Calculated properties

When a gain peak (mostly the Si-O stretch of O bonded to two Si) in the infrared difference spectrum (after less before, reacting groups only, field normal to the surface, 20 cm-1 line width) of the step O-H* + SiH3(NiPr2) → O-SiH3* + HNiPr2 on hydroxylated α-cristobalite SiO$_{2}$(101) (single silanols, 4.9 OH/nm²) (1.6 nm² per periodic cell) is calculated with r2SCAN+rVV10 (remark: such values missed their lab check in r2SCAN+rVV10; the product may have lower forms), the harmonic vibrational frequency is 1153 cm-1. We ran GGA-PBEsol on the band of the symmetric Si-H stretch of SiH3 bonded to Si (one mode per cell) at the reacting site after the step SiH4(g) → SiH3* + H* (at two neighbouring top atoms (bare Si and bare Si)) on otherwise H-passivated (111) surface of Si (1.2 nm² per periodic cell) (remark: the product may have lower forms) and found that its harmonic vibrational frequency is 2132 cm-1.